LiC (Immm), +1.2% biaxial strain in the (001) plane | HSE06@PBE | computed Eg^dir 4.641 eV
Tl4O3, two-dimensional crystal, -2% equibiaxial in-plane strain | vdW-DF-cx | conduction band minimum below the vacuum level 3.35 eV
cubic Cs3AlF6, uniaxial [111] strain of +1% | HSE06 hybrid DFT | computed energy band gap 8.71 eV
GeVCSn (R3m, no. 160), pressure: 2 GPa | rev-vdW-DF2 (remark: doubtful: the average over energy may be far from the value at the Fermi level itself, and can even change the other way) | density of states within about 0.2 eV of the Fermi energy 0.595 states/eV per atom
In2HfZrSi2 (P-3m1, no. 164), pressure: 2 GPa | DFT (PBE) | relative volume variation -1.953 %
GeTiO3 (Pm-3m, no. 221) | DFT (PBE) | lowest zone-centre optic mode frequency (negative when imaginary) -236.1 cm-1
Ba3Al2TiO8 (Cm, no. 8) | MACE-MPA-0 (machine-learned potential) | incompressibility 52 GPa
WC-type MoP, uniaxial [0001] strain of +1.6% | optB88-vdW | density of states within about 0.2 eV of the Fermi energy 0.404 states/eV per atom | Fermi velocity averaged over the Fermi surface 6.032 10⁵ m/s | E_strained − E_unstrained 4.548 meV/atom | uniaxial stress (+ tensile, − compressive) 5.929 GPa
In3Ga3As5Sb (Cm), +0.75% uniaxial strain along [010] | DFT (PBE) | d_max from Sb to its first coordination shell 2.810 Å | average lateral strain -0.189 %
GaAl2Br9 (P-3m1, no. 164) | DFT-LDA (remark: doubtful: it includes the strain energy of another functional's geometry) | ΔHf -1.02 eV atom⁻¹
Ga2AlAs3 (P3m1, no. 156) | r2SCAN meta-GGA (remark: doubtful: it includes the strain energy of another functional's geometry) | ΔHf -0.51 eV atom⁻¹
Ti2SnSiO8 (Pmmm), at 16 GPa | GLLB-SC | average electron effective mass 1.10 m0
TiNiSi2 (Pmn2_1, no. 31) | DFT (PBEsol) | density of states within about 0.2 eV of the Fermi energy 0.360 states/eV per atom
YAl4N5 (Immm) | PET-OMAD-S (machine-learned potential) | arithmetic mean of the Voigt and Reuss shear moduli 125.2 GPa | aggregate Young's modulus Y (VRH) 315.3 GPa
PbSi5 (C2/m, no. 12), +3% (010) biaxial strain, out-of-plane dimension fixed | DFT (PBEsol) | E_strained − E_unstrained 21.08 meV/atom | average in-plane stress (σxx + σyy)/2 (tensile > 0) 4.562 GPa
Pt (Fm-3m, no. 225) | r2SCAN meta-GGA | elastic stiffness constant C44 60.95 GPa; vs measured: C44 76.5 GPa (single crystal, 300 K)
Sc5Al3N8 (P2/m, no. 10) | MACE-MPA-0 (machine-learned potential) | ΔHf -1.63 eV atom⁻¹
LuMnHg2 (P4/mmm, no. 123) | MACE-MPA-0 (machine-learned potential) | arithmetic mean of the Voigt and Reuss shear moduli 27.01 GPa | aggregate Young's modulus Y (VRH) 70.92 GPa | isotropic Poisson ratio (VRH) 0.313 | longitudinal sound velocity vl (polycrystalline) 2.833 km/s | isotropic aggregate VS 1.479 km/s | θD^el 177.9 K
GaAlAs2 (P-4m2), -4.5% biaxial strain in the (001) plane | r²SCAN+D3(BJ) | computed Eg^dir 1.833 eV
MnFe2Ni (P4/mmm, no. 123), uniaxial [001] strain of -1% | MEAM (force field) | V/N 11.8 Å3/atom
LuTaO4 (R-3m, no. 166) | DFT (PBE) | average electron effective mass 0.79 m0
TaWSSe3 (P3m1, no. 156), uniaxial [11-20] strain of -2% | PBE+D3(BJ) | computed energy band gap 0.00 eV
Li2TiWO6 (R3, no. 146), uniaxial [0001] strain of -2.25% | DFT (PBE) | average lateral strain 0.561 %
Cu3Au-type Pt3Sn | DFT (PBE) | density of states within about 0.2 eV of the Fermi energy 0.298 states/eV per atom | Fermi velocity averaged over the Fermi surface 2.996 10⁵ m/s | intraband plasma frequency ωp (isotropic average) 2.229 eV | orientation-averaged ρλ product 32.35 10⁻¹⁶ Ω m²